perovskite modification of PrAlO₃, sp. gr. R-3c, zero applied stress, pseudo-cubic basis with c ≥ b ≥ a by PBEsol on r2SCAN+rVV10 geometries (remark: not checked against measurements) => ⟨Z*_aa⟩ of O -2.41 e, avg. O Born effective charge (BEC, bb component) -2.41 e, mean Z*_cc(O) -2.41 e
rutile-type TiO₂–HfO₂ superlattice with (101) interfaces, m = 2 and n = 1 cation layers, stress σ = 0, SG P21/c, parent rutile basis by PBEsol on r2SCAN+rVV10 geometries (remark: not checked against measurements; the rutile cell can't hold a distortion that may lower it) => ⟨Z*_aa⟩ of O -2.91 e, avg. O Born effective charge (BEC, bb component) -2.98 e, mean Z*_cc(O) -3.51 e
anatase (TiO₂)_8 containing 6 substitutional Sn at Ti positions, single SQS, zero stress, space group C2/m, ideal anatase axes with a ≤ b by PBEsol on r2SCAN+rVV10 geometries (remark: not checked against measurements) => ⟨Z*_aa⟩ of O -2.30 e, avg. O Born effective charge (BEC, bb component) -2.30 e, mean Z*_cc(O) -2.22 e
rutile-type TiO₂–ZrO₂ superlattice with (001) interfaces, 3 and 1 cation planes in turn, stress-free, space group Imma, the ideal rutile cell's axes a ≤ b by PBEsol on r2SCAN+rVV10 geometries (remark: not checked against measurements) => ⟨Z*_aa⟩ of O -2.89 e, avg. O Born effective charge (BEC, bb component) -2.89 e, mean Z*_cc(O) -3.51 e
a (110) superlattice of rutile TiO2 and SiO2, 1 and 1 cation planes in turn, stress-free, space group Pmm2, the ideal rutile cell's axes a ≤ b by PBEsol on r2SCAN+rVV10 geometries (remark: not checked against measurements) => ⟨Z*_aa⟩ of O -2.44 e, avg. O Born effective charge (BEC, bb component) -2.44 e, mean Z*_cc(O) -2.85 e
oxygen-deficient Mg-doped rutile TiO₂ (1 Ti-site Mg and 1 O vacancy in 8 f.u.), most energetically favorable configuration examined, (110) film with -2% biaxial misfit strain, symmetry Cm, ideal rutile parent-cell axes a ≤ b by PBEsol on r2SCAN+rVV10 geometries (remark: not checked against measurements; for one orientation of the dopants) => ⟨Z*_aa⟩ of O -2.67 e, avg. O Born effective charge (BEC, bb component) -2.67 e, mean Z*_cc(O) -3.10 e
Be-doped anatase TiO₂ with 1 Be substituting for Ti and 1 oxygen vacancy per 12 formula units, energetically most favorable arrangement found, no external stress, Cm space group, axes of the anatase parent cell with a ≤ b by PBEsol on r2SCAN+rVV10 geometries (remark: not checked against measurements) => ⟨Z*_aa⟩ of O -3.01 e, avg. O Born effective charge (BEC, bb component) -2.85 e, mean Z*_cc(O) -2.68 e
(111)-oriented SrTiO₃/LaAlO₃ perovskite superlattice, 2 and 2 cation planes in turn, stress-free, space group R3, pseudocubic axes a ≤ b ≤ c by PBEsol on r2SCAN+rVV10 geometries (remark: not checked against measurements; functionals give different space groups) => ⟨Z*_aa⟩ of O -2.73 e, avg. O Born effective charge (BEC, bb component) -2.73 e, mean Z*_cc(O) -2.73 e
Sr-substituted rocksalt MgO (2 Sr_Mg per 16-f.u. cell), one quasi-random cell, stress-free, space group Fmmm, pseudocubic axes a ≤ b ≤ c by PBEsol on r2SCAN+rVV10 geometries (remark: not checked against measurements) => ⟨Z*_aa⟩ of O -2.07 e, avg. O Born effective charge (BEC, bb component) -2.07 e, mean Z*_cc(O) -2.06 e
RP-structured Sr₄Ti₃O₁₀, (001) film at +1% biaxial strain, space group Fmm2, the ideal Ruddlesden-Popper cell's axes a ≤ b by PBEsol on r2SCAN+rVV10 geometries (remark: not checked against measurements) => ⟨Z*_aa⟩ of O -3.06 e, avg. O Born effective charge (BEC, bb component) -3.06 e, mean Z*_cc(O) -2.95 e
TiO₂:Ge (rutile, 1 Ge_Ti in 8 f.u.), coherent (110) epilayer on RuO₂ substrate, SG Cm, ideal rutile crystal axes (a ≤ b) by PBEsol on r2SCAN+rVV10 geometries (remark: not checked against measurements; for one orientation of the dopants) => ⟨Z*_aa⟩ of O -3.01 e, avg. O Born effective charge (BEC, bb component) -3.01 e, mean Z*_cc(O) -3.43 e
perovskite SrTiO3 with 1 La for Sr and 1 Al for Ti in 4 formula units, lowest arrangement found, (001) film clamped to the lattice of SrRuO3, space group P1, pseudocubic axes a ≤ b by PBEsol on r2SCAN+rVV10 geometries (remark: not checked against measurements; for one orientation of the dopants) => ⟨Z*_aa⟩ of O -2.96 e, avg. O Born effective charge (BEC, bb component) -2.90 e, mean Z*_cc(O) -2.98 e